Computed values

We ran PBE on tetragonal InYAl2N4 (P-42m) (+1% equibiaxial strain in (110)) and found that its CBM effective mass is 0.21 mₑ.
We ran PBE on monoclinic TaNbV2O10 (Pm) (uniaxial strain ε = -1% along [010]) and found that its CBM effective mass is 2.18 mₑ.